Calculated properties

Compound  Symmetry  Case  Method  Remark  Result
Ga6IrBa  P4/mmm  -  DFT (r2SCAN)  -  principal plasma energy ratio ħω_p,mid/ħω_p,max 1; solar absorptance of a flat surface 37 %; luminous transmittance in daylight (200 nm film) 0.00 %; plasmonic quality factor −ε1/ε2 at 555 nm 0.39; reflectance at 555 nm 53 %; difference in reflectivity between polarization directions at a wavelength of 555 nm 28 points
CuHf3N  Cmcm  -  r2SCAN, intrinsic part, bands filled at 300 K  -  r²SCAN intrinsic SHC for a spin current polarized along its flow direction 168 ħ/e S/cm; r2SCAN SHC -42 ħ/e S/cm
In4Hg3S  R-3m  (01-12)-oriented surface  r2SCAN+rVV10  -  surface energy 0.57 J m-2
SrFe(PO4)F2  P21/c  temperature: 300, mass of: Sr, mass: 137.3  Boltzmann equation in r2SCAN+U, with Sr's mass set to 137.3  without scattering by spins  average lattice thermal conductivity at 300 K (BTE, r2SCAN+U) with the atomic mass of one element changed 1.14 W/(m K); phonon thermal conductivity κph in the best heat-conducting direction at 300 K with the mass of one atomic species altered (Boltzmann transport, r2SCAN with a Hubbard U correction) 1.60 W/(m K); lowest directional κL at 300 K (r2SCAN+U, phonon BTE, one element's mass altered) 0.73 W/(m K); κL,max/κL,min at 300 K with the mass of one element modified (r²SCAN+U, BTE) 2.20; average isotopically pure lattice thermal conductivity at 300 K (BTE, r2SCAN+U, atomic mass of one element modified) 1.15 W/(m K); a-axis lattice thermal conductivity at 300 K (BTE, r2SCAN+U, atomic mass of one element modified) 1.42 W/(m K)
CoFeSm  Imma  -  DFT (r2SCAN)  -  mean atomic volume 16.6 Å3/atom
Hf3InN2  P63/mmc  -  DFT (r2SCAN)  -  RMS Fermi velocity vF,rms 3.61 10⁵ m/s; ωp,a 3.05 eV; b-axis plasma energy ħω_p 3.05 eV; plasma energy along the c direction 2.77 eV
MgLa4  I4/mmm  -  DFT (r2SCAN)  -  formation enthalpy -0.07 eV atom⁻¹
VZn2BiO6  P-1  -  DFT (r2SCAN)  -  r2SCAN-calculated ε_inf 4.60